| Crystal | Symmetry | Case | Method | Remark | Result | lab value |
|---|---|---|---|---|---|---|
| rocksalt KCl | Fm-3m | (001)-oriented surface, d_slab = 9.4 Å | PET-OMAD-S (machine-learned potential) | - | surface energy 0.1 J/m² | surface energy = 0.11 J/m² (single crystal, (001) face, 298 K, in air, cleavage) |
| ordered In0.5Ga0.5AlO3 | Cm | - | PBEsol+D3(BJ) | doubtful: it includes the strain energy of another functional's geometry | ΔE_mix vs. Cm GaAlO3 and Cm InAlO3 -9.363 meV/atom | - |
| GaYMg | P-62m | (10-10)-oriented surface, d_slab = 18.5 Å | r2SCAN | - | work function 3.3 eV | - |
| Ga6PN2As3 | P31m | - | PBE | - | electronic density of states near the Fermi level (within about 0.4 eV) 0.077 states/eV per atom; Voigt–Reuss–Hill shear modulus 45.17 GPa; isotropic Young's modulus in the Voigt–Reuss–Hill (VRH) scheme 114.3 GPa; max. Γ phonon freq. (computed cell) 531.2 1/cm; ΔE_mix vs. P3m1 Ga2PAs and P3m1 Ga2NAs -15.01 meV/atom | - |
| 3C-SiC | - | (110)-oriented surface, 6.2 Å film with H-terminated surfaces | HSE06 | - | computed minimum direct band gap 3.448 eV | bulk SiC (cubic, F-43m): smallest direct gap = 6.0 eV (300 K) |
| MgZnSiO4 | Imma | - | PBE | - | atomic volume 10 Å^3/atom | - |
| rock-salt CaTe | Fm-3m | (110) surface, 11.1 Å film | revPBE | - | VBM depth below vacuum 4.1 eV | - |
| wurtzite ZnS | P63mc | - | HSE06@PBE | - | computed band gap Eg 3.2 eV | band gap = 3.91 eV (2H, 2 K, gap at Gamma) |
| Ba2ZnPBi | Ima2 | - | PBE | - | atomic volume 34 Å^3/atom | - |
| ordered Hf0.75Zr0.25O2 | I-42m | neutral Zr on the Hf site (site 2 of 2), 24-atom supercell | PBE0 | - | computed width of the largest electronic gap close to EF 6.791 eV; computed highest occupied to lowest unoccupied eigenvalue gap 6.791 eV | - |
| InS | P6_3/mmc | sheet, 3L | rev-vdW-DF2 | - | hole effective mass (harmonic mean over directions) 3.441 m_e | - |
| ZrHf2C3 | P-3m1 | - | PW91 | - | electronic density of states near the Fermi level (within about 0.2 eV) 0.139 states/eV per atom | - |